Task: estimate the r2SCAN+rVV10 result for the reaction Si-H* + Hf(NEtMe)4 → Si-NEtMe* + HfH(NEtMe)3 (ligand's swap with surface hydrogen) on H-saturated Si(100)-(2×1) dimer surface, one H per dimer atom (surface supercell of 1.18 nm²) (remark: not checked against measurements; crowded by its periodic images).
Answer: activation barrier relative to the adsorbed state 0.96 eV, transition state energy with respect to the isolated reactants 0.13 eV and backward barrier from the adsorbed products 0.54 eV

Q: What does rev-vdW-DF2//r2SCAN+rVV10 give for the reaction O-AlCl2* + H2O → O-AlCl(OH)* + HCl (co-reactant's ligand exchange; following O-H* + AlCl3 → O-AlCl2* + HCl; the grafted Al is bonded to one O and one OH of the surface) on SiO2(101) surface (α-cristobalite) bearing 4.9 OH/nm² as single silanols (surface supercell of 1.63 nm²) (remark: r2SCAN+rVV10 missed its lab check on barriers; a higher saddle may lie on the way)?
A: The activation barrier relative to the adsorbed state is 1.11 eV, the transition state energy with respect to the isolated reactants is 0.16 eV, the backward barrier from the adsorbed products is 0.44 eV and the overall activation energy, largest rise from any state to a later one, with desorption included is 1.14 eV.